DFT results

When Cd₃ZnTe₂Se₂ [Cmm2] is calculated with DFT-PBEsol, the mh* (harmonic average over directions) is 0.152 mₑ.

We ran DFT-r2SCAN on TiMo₂ReS₈ [P3m1] (+3% isotropic strain within the (0001) plane) and found that its highest spin magnetic moment among all atomic sites is 0.489 μ_B.

When Cs₂Pb₂Cl₃Br₃ [P4mm] is calculated with PET-OMAD-S (machine-learned potential), the formation energy per atom is -1.46 eV/atom.

When tungsten trisulphide [P6/mmm] (pressure: 8 GPa) is calculated with DFT-r2SCAN, the density of states N(E) averaged over approximately EF ± 0.4 eV is 0.486 states/eV per atom.